Computed values

BaCu2O2 in I41/amd by DFT (r2SCAN) -> αe 1.67, electron polaron binding energy 44 meV, electron effective mass including polaronic renormalisation 0.52 mₑ, hole Fröhlich coupling constant 3.48, hole polaron binding energy 91 meV, average longitudinal optical (LO) phonon energy 26 meV
orthorhombic AgAlO₂ by DFT (r2SCAN) -> αe 1.59, electron polaron binding energy 82 meV, electron effective mass including polaronic renormalisation 0.52 mₑ, hole Fröhlich coupling constant 4.30, hole polaron binding energy 230 meV, hole polaron effective mass 8.7 mₑ
Li2SnSe3 in Cc by r2SCAN+rVV10 and r2SCAN -> αe 0.869, electron polaron binding energy 26 meV, electron effective mass including polaronic renormalisation 0.39 mₑ, hole Fröhlich coupling constant 1.43, hole polaron binding energy 45 meV, hole polaron effective mass 1.2 mₑ
Ca₂Bi₂O₂Se₃ in C2/m, no. 12 by DFT (r2SCAN) -> αe 1.43, electron polaron binding energy 38 meV, electron effective mass including polaronic renormalisation 0.51 mₑ, hole Fröhlich coupling constant 1.36, hole polaron binding energy 36 meV, hole polaron effective mass 0.47 mₑ